| formula | space group | theory | mean distance from the Pt site to its 8 nearest neighbours [Å] |
|---|---|---|---|
| monoclinic PtAg₂Sn₄ | C2/m | r²SCAN | 2.795 |